First-principles data

MnFe2Ni3 [P4/mmm] (+0.8% (001) biaxial strain) was studied in r2SCAN+rVV10, where its electronic density of states near the Fermi level (within about 0.2 eV) equals 0.546 states/eV per atom, its near-EF spin polarization equals -37.37 % and its largest on-site spin moment equals 3.278 μ_B.
BaAu4Bi2 [R-3m] (ε_biax = +2% in the (0001) plane, all other strains zero) was studied in DFT (PBE), where its electronic density of states near the Fermi level (within about 0.2 eV) equals 0.356 states/eV per atom, its E_strained − E_unstrained equals 6.434 meV/atom and its average in-plane normal stress (+ tensile, − compressive) equals 1.649 GPa.